We ran optB86b-vdW on a bilayer of α-In2Se3-type Al2Te3 (fourfold side down) on α-In2Se3-type Al2Te3 (fourfold side up) in AcBbA AcCbA stacking (sites lettered from the bottom, anions in capitals) (remark: not checked against measurements; sensitive to the choice of valence shells) and found that its energy relative to AcBbA BaAcB stacking is 86.28 meV per unit cell and its vdW gap d_vdW (atomic plane to atomic plane) is 4.225 angstrom.